Computed values

| crystal | space group | system | theory | remark | result |
|---|---|---|---|---|---|
| a-In–Ga–Zn–O with cation ratio In:Ga:Zn = 10:1:1 | - | In atom (neighbours O at 2.05, 2.07, 2.08 and 2.13 Å; nearest metal In at 3.19 Å; 2.28 Å from the defect) at an O vacancy (charge +2; the missing O was bonded to 4 In; nearest metals In at 2.3 Å, In at 2.5 Å, In at 2.5 Å, In at 3.1 Å and In at 3.6 Å) | LAK ΔSCF on r²SCAN geometries | not checked against measurements; a learned potential made the glass; without the cell's charged background, about 0.2 eV higher per unit of positive charge | In 3d core-level shift (CLS) from the mean In binding energy in the pristine film 0.67 eV |
| baddeleyite-type hafnia | - | Zr–Mg complex (Zr_Hf–Mg_Hf), charge -1, spin 1/2, about C1 symmetry, nucleus: Zr with 7 O at 1.97 to 2.32 Å, part of the defect, 4.33 Å from the atom with the most spin | hybrid DFT (HSE06) | this charge is never the stable one; the isotropic part is numerically unsure by about 3 MHz; the isotropic part lacks core polarization | ⁹¹Zr hyperfine interaction tensor eigenvalue closest to zero -0.30 MHz; zirconium-91 principal hyperfine coupling (intermediate in magnitude) -0.44 MHz; ⁹¹Zr hyperfine interaction tensor eigenvalue of greatest magnitude -0.82 MHz |
| amorphous ternary oxide containing gallium and zinc in a mole ratio of 2 to 1 | - | O atom (of a hydroxyl; neighbours Ga at 1.85 Å (which has 4 O), Ga at 2.09 Å (5 O); H at 0.987 Å; 0.99 Å from the defect) at interstitial H (charge +1; as a hydroxyl; nearest metals Ga at 2.3 Å, Ga at 2.4 Å, Ga at 2.6 Å, Zn at 2.6 Å and Zn at 3.0 Å), 1 eV broadening, energy scale calibrated to ZnO's measured peak | LAK with a full core hole on r²SCAN geometries | not checked against measurements; a learned potential made the glass | maximum cross-section σ_max of the 1st of 3 O K-edge absorption peaks 0.68 Mb; peak absorption cross section at the oxygen K edge (2nd peak out of 3) 1.02 Mb; σ_peak (O K-edge XAS, peak 3 of 3) 1.20 Mb |
| the reaction Ru(C6H6)(chd)* → Ru(chd)* + C6H6* on Ru(10-15) precovered with 5.9 O per nm² | - | 1.69 nm² cell, chd: 1,3-cyclohexadiene | harmonic transition-state theory on optB88-vdW//rev-vdW-DF2 | the same calculation in rev-vdW-DF2 missed its lab check on clean surfaces' barriers; the layer rearranges into a higher form than its reference, and a lower one may exist; the search may have missed a lower arrangement of the layer; may be too fast, as any rise to the separated fragments isn't counted | log10(reaction probability per collision from the gas) at 300 °C, site blocking by the layer ignored 0.0 |
| HfZrO4 (HZO) | Pc | Ti–C complex (Ti_Hf–C_O), polar orthorhombic phase, Hf and Zr in alternate (001) planes, charge -1, spin 1/2, on the O site with 2 Hf and 1 Zr at a mean 2.11 Å, about C1 symmetry, nucleus: O with 1 Hf at 2.02 Å, 1 Ti at 2.09 Å and 1 Zr at 2.14 Å, 2.67 Å from the atom with the most spin | r²SCAN on HSE06 geometries | this charge is never the stable one; in a test radical the isotropic part was over 25% off the all-electron value | isotropic ¹⁷O hyperfine constant A_iso -13.2 MHz; anisotropic part b of the ¹⁷O hyperfine interaction (A∥ = a_iso + 2b) -6.95 MHz |
| hexagonal Pd2Si (palladium silicide) | P-62m | Ti solute, rich limits set by the pure elements or spontaneous vacancies, ignoring other compounds | RPBE on r²SCAN geometries | not checked against measurements | Q_int (equilibrium, Pd-rich, from the most stable site) 3.69 eV; Q_int (equilibrium, Si-rich, from the most stable site) 3.13 eV |
| clean AlN(10-10) | - | surface Al atom (bonded to 3 N, and to N of the adsorbate; 0.1 Å below the adsorbate-free surface's top heavy atom; one of 2 alike) beside intact adsorbed N2H4, coverage 1.08 per nm² | r²SCAN on r²SCAN+rVV10 geometries | - | initial-state Bader charge of Al (no core hole) 2.39 e; final-state partial charge on Al from Bader analysis, including the charge of the core hole 2.65 e |
| a-SiO2 bearing 4.1 Si–CH3 groups per nm² | - | recoil ejection of Si from the surface, kick along the outward normal to the Si atom, which has 4 Si-O bonds to the surface and lies 5.60 Å below the highest atom, 1.45 nm² cell at 0 K, one trajectory after a recoil of 28.22 eV | r²SCAN molecular dynamics | a learned potential made the glass | sphere-integrated magnetic moment on the Si after 38.49 fs 0.15 μB; sphere-integrated magnetic moment on the Si after 47.49 fs 0.18 μB; sphere-integrated magnetic moment on the Si after 57.99 fs 0.23 μB; sphere-integrated magnetic moment on the Si after 71.49 fs 0.33 μB; sphere-integrated magnetic moment on the Si after 86.49 fs 0.40 μB; sphere-integrated magnetic moment on the Si after 101.49 fs 0.47 μB |
| cubic InAl3As4 | P-43m | interstitial Ru (Ru_i), an ordered alloy | DD-RSH-CAM | - | Ru–Al nearest-neighbour bond length for charge +2 2.59 Å; Ru–Al nearest-neighbour bond length for charge +1 2.55 Å; Ru–Al nearest-neighbour bond length for charge 0 2.51 Å |
| cubic SiC (silicon carbide) | F-43m | Si-site W in the core of the 90° Si-core Shockley partial, Burgers vector 1/6⟨112⟩, line along ⟨110⟩, glide plane (111), core structure: glide set, with the double-period reconstruction, one defect per 12.3 Å of line | dielectric-dependent r²SCAN hybrid on r²SCAN geometries | the same calculation in r2SCAN missed its lab check in Si | binding energy to the dislocation in charge state +1 (positive = attractive) 1.06 eV |
| W_Ga + H near the interface of amorphous Al2O3 on amorphous InGa3Zn2O8 | - | 6.4 Å into the amorphous InGa3Zn2O8 from interface 1 | DFT (r2SCAN) | one site in one model; includes a wider rearrangement of the stack; an unsure charge correction; not checked against measurements | H binding energy relative to interstitial H 5.5 Å into a-InGa3Zn2O8, positive if bound, E_F at the VBM of a-InGa3Zn2O8 0.23 eV; E_b (positive if bound) vs. interstitial H 5.5 Å into amorphous InGa3Zn2O8, E_F at mid-gap of amorphous InGa3Zn2O8 0.23 eV; hydrogen binding energy with respect to interstitial H 5.5 Å into amorphous InGa3Zn2O8 (positive = bound), Fermi level at the conduction-band minimum of amorphous InGa3Zn2O8 0.23 eV |
| beta-Si3N4 | P63/m | Mg on Si's site next to Ti on Si's site, net spin 1 μB at charge +1 and 0 μB at charge 0 | DFT (r2SCAN) | the spin is unsure; one charge would lose its carrier to a band; depends on the cell's size; this method missed its lab check | (1+/0) charge transition level above the VBM -0.11 eV; donor ionization energy (1+/0) 5.10 eV |